DFT results

* BaCuAs (space group #109), (110) face, thickness t = 9.4 Å: DFT-HSE06 average nearest-neighbor distance 2.659 angstrom, separation of the film's two opposite outermost atomic planes 7.955 angstrom, separation of the closest pair of atoms 2.334 angstrom
* V3MoGe8 (space group #71): PET-OMAD-S (machine-learned potential) arithmetic mean of the Voigt and Reuss shear moduli 108.0 GPa, Hill-averaged Young's modulus 260.1 GPa, Γ-point frequency of the computational cell's topmost phonon branch 272.9 cm⁻¹, mixing energy relative to MoGe2 and VGe2 in the I4/mmm structure 0.285 meV atom⁻¹, Poisson's ratio νH in the Hill approximation 0.204, isotropic aggregate VP 6.037 km s⁻¹
* HfZrTi2Si8 (space group Pm), neutral Si vacancy (site 8 of 8), 24-atom cell, from the pure elements: SevenNet-0 (machine-learned potential) formation energy 1.35 eV
* GeBi4S7 (space group #8), V_Bi (q = 0) (site 4 of 4), 36-atom cell, μi = μi(pure element): PET-OMat-S (machine-learned potential) (remark: doubtful: it includes the strain energy of another functional's geometry) formation energy 1.41 eV
* Cs2AgPbCl6 (space group #225): SevenNet-0 (machine-learned potential) average volume per atom 32.6 Å³/atom
* Bi2Se3O10 (space group C2/c), Au substituting for Se (4-fold site), 1 in 6: DFT (LDA) (remark: doubtful: it includes the strain energy of another functional's geometry) ΔE_sub 6.30 eV
* Mg3V2O8 (space group Cmce), W substituting for Mg (site 1 of 2), 1 in 6: r²SCAN+rVV10 total spin magnetic moment of the cell 4 μ_B
* In2BP3 (space group #119), Fe_In, 1/10 substitution: SevenNet-0 (machine-learned potential) ΔE_sub -0.99 eV
* PtAuAg2 (space group #25), (110) face, thickness t = 9.2 Å: r²SCAN+D3(BJ)-ATM+SOC (remark: doubtful: the k-mesh, or the interpolation on it, may be too coarse) workfunction 4.93 eV
* Cu2ZrS3, Se_S (next to 2 Cu and 2 Zr) in a sheet, 1/18 substitution: DFT-r2SCAN ionisation energy 5.45 eV
* Pt7AlGe2 (space group I4/mmm): r²SCAN+D3(BJ)-ATM average volume per atom 15.7 Å³/atom
* SrHN (space group Pnma), (010) surface, 9.7 Å film: DFT-PBEsol ionisation energy 2.84 eV